* monoclinic Ti5V3C4 (Cm, #8), neutral Vac_C (site 1 of 4), 36-atom supercell, referenced to the pure elements: MS-B86bl (remark: doubtful: it includes the strain energy of another functional's geometry) formation energy E_f 2.5 eV
* cubic Ni3Sb (Pm-3n, #223), neutral V_Sb, 32-site supercell, μ_Sb at the Sb-rich limit: r²SCAN formation energy E_f 3.8 eV
* orthorhombic Mg2La3Pt2AuIn (Amm2, #38), neutral La_i, 36-atom supercell, referenced to the pure elements: GGA-PBEsol formation energy E_f 3.2 eV
* HfZrSn2S8 (C2/m), neutral S vacancy (next to 2 Sn and 1 Zr), 24-atom cell, from the pure elements: GGA-PBEsol formation energy E_f 1.3 eV
* orthorhombic Nb13W3 (Amm2, #38), neutral V_Nb (site 6 of 7), 32-site supercell, μ_Nb at the Nb-rich limit: r2SCAN+D3(BJ)-ATM (remark: doubtful: it includes the strain energy of another functional's geometry) formation energy E_f 3.2 eV
* In3Al3P4Sb2 (P1), neutral Sb interstitial, 48-atom cell, from the pure elements: r2SCAN+D3(BJ) formation energy E_f 2.9 eV
* orthorhombic Ti3GaC (Cmmm, #65), neutral Ga_i, 30-atom supercell, referenced to the pure elements: BEEF-vdW (remark: doubtful: it includes the strain energy of another functional's geometry) formation energy E_f 1.6 eV
* BaAgO2 (P4/mmm), neutral Ag-on-Ba antisite, 32-atom cell, from the pure elements: DFT-LDA (remark: doubtful: it includes the strain energy of another functional's geometry) formation energy E_f 7.8 eV
* orthorhombic SrSnSeTe (Pmm2, #25), neutral Sn_Te, 32-atom supercell, referenced to the pure elements: r2SCAN+rVV10 (remark: doubtful) formation energy E_f 2.8 eV
* tetragonal ordered Hg0.2Zn0.8S (I-4, #82), neutral V_S (next to 1 Hg and 3 Zn), 30-atom supercell, referenced to the pure elements: r2SCAN+D4 formation energy E_f 2.6 eV
* tetragonal Au6Si (P4/mmm, #123), neutral V_Si, 28-site supercell, μ_Si at the Si-rich limit: AM05 (remark: doubtful: it includes the strain energy of another functional's geometry) formation energy E_f 1.3 eV
* cubic MoCr2 (Fd-3m, #227), neutral V_Mo, 24-site supercell, μ_Mo at the Mo-rich limit: TM formation energy E_f 3.9 eV
* monoclinic WTiSn2S8 (C2/m, #12), neutral V_Sn, 24-atom supercell, referenced to the pure elements: GGA-PBEsol formation energy E_f 2.8 eV
* monoclinic KAsS3 (P21, #4), neutral V_As, 30-atom supercell, referenced to the pure elements: GGA-PBEsol formation energy E_f 1.7 eV
* monoclinic Tl2PbHfSe4 (C2/c, #15), neutral V_Hf, 32-atom supercell, referenced to the pure elements: r2SCAN+rVV10 (remark: doubtful: it includes the strain energy of another functional's geometry) formation energy E_f 6.9 eV
* rhombohedral Hf4ZrC4N (R3m, #160), neutral N_i, 40-atom supercell, referenced to the pure elements: SOGGA (remark: doubtful: it includes the strain energy of another functional's geometry) formation energy E_f 1.9 eV
* orthorhombic CaCuO2 (Cmmm, #65), neutral V_Cu (4-fold site), 32-atom supercell, referenced to the pure elements: DFT-LDA (remark: doubtful: it includes the strain energy of another functional's geometry) formation energy E_f 0.2 eV
* orthorhombic Mg2Cd2S3Se (Cmmm, #65), neutral V_S (next to 4 Cd and 2 Mg), 32-atom supercell, referenced to the pure elements: DFT-LDA (remark: doubtful: it includes the strain energy of another functional's geometry) formation energy E_f 2.7 eV
* monoclinic Ga2Al6As5Sb3 (Cm, #8), neutral As_Ga (next to 2 As and 2 Sb), 32-atom supercell, referenced to the pure elements: DFT-LDA (remark: doubtful: it includes the strain energy of another functional's geometry) formation energy E_f 1.6 eV
* hexagonal TiCu3Al2 (P63/mmc, #194), neutral V_Al, 48-atom supercell, referenced to the pure elements: MACE-MPA-0 (machine-learned potential) formation energy E_f 1.4 eV
* tetragonal HgAl2S4 (I-4, #82), neutral V_Al (site 1 of 2), 35-atom supercell, referenced to the pure elements: GGA-PBEsol (remark: doubtful) formation energy E_f 6.5 eV
* orthorhombic Nb5Te (Cmmm, #65), neutral V_Te, 24-site supercell, μ_Nb at the Nb-rich limit: GGA-PBEsol formation energy E_f 2.9 eV
* tetragonal Y2HfRh2 (P4/mbm, #127), neutral V_Rh, 30-atom supercell, referenced to the pure elements: mBEEF (remark: doubtful: it includes the strain energy of another functional's geometry) formation energy E_f 2.4 eV
* AgCu3Al2 (P3m1), neutral Cu vacancy (site 3 of 3), 54-atom cell, from the pure elements: HSE (remark: doubtful: it includes the strain energy of another functional's geometry) formation energy E_f 0.8 eV